Al-doped tetragonal (P42/nmc) ZrO2 with Al on 6.25% of cation sites and compensating vacancies on 1.56% of O sites, coherent with the (001) plane of the polar phase at 0% biaxial strain, in its own most stable orientation, one SQS supercell (Zr30Al2O63); LDA (remark: not checked against measurements); minimum pseudocubic lattice parameter: 5.000 Å; intermediate pseudocubic lattice parameter: 5.010 Å; longest pseudocubic lattice constant: 5.190 Å
monoclinic (P21/c) Hf0.5Zr0.5O2 with Al on 6.25% and Ga on 6.25% of cation sites and compensating vacancies on 3.12% of O sites, zero stress, one Hf14Zr14Al2Ga2O62 special quasirandom structure (SQS); LDA (remark: not checked against measurements); minimum pseudocubic lattice parameter: 5.042 Å; intermediate pseudocubic lattice parameter: 5.103 Å; longest pseudocubic lattice constant: 5.227 Å